Compound  System  Method  Remark  Heat of reaction at 298 K (ΔH) [eV]
reaction 2 MoOCl4(g) + 3/2 Si2H6(g) → Mo(s) + MoO2Cl2(g) + 3 SiCl2(g) + 9/2 H2(g)  -  ωB97M-V with measured sublimation enthalpies  this method missed its lab check  -2.06
the reaction Ru(C6H6)(chd)(g) + 2 H2(g) → Ru(s) + C6H6(g) + 3 C2H4(g)  chd: 1,3-cyclohexadiene  CCSD(T) with measured sublimation enthalpies  -  -0.13
reaction 1/2 [RhCl(PF3)2]2(g) + 1/2 Zn(C2H5)2(g) → Rh(s) + 1/2 ZnCl2(g) + 2 PF3(g) + 1/2 C2H4(g) + 1/2 C2H6(g)  -  ωB97M(2) with measured sublimation enthalpies  the same calculation in ωB97M-V missed its lab check  0.30